crystal & case & functional & remark & change in energy with doping of the lowest level split from the top of the valence band, for minority spin [eV] & spectral weight of the lowest VBM-derived level (minority spin) [%] & shift of the second-lowest minority-spin VBM-derived level upon doping [eV] & spectral weight of the 2nd-lowest sublevel of the split VB edge for minority spin [%] \\
\hline
N-doped Si (Fd-3m, 9.2×10²⁰ cm⁻³, 1.85 at.% substitutional N) & periodic array of neutral dopants, at the undoped r2SCAN lattice, site symmetry 3m, no spin-orbit coupling & HSE06 on r2SCAN geometries & not checked against measurements; another form is close in energy, and other methods may prefer it & -0.049 & 61 & 0.017 & 28 \\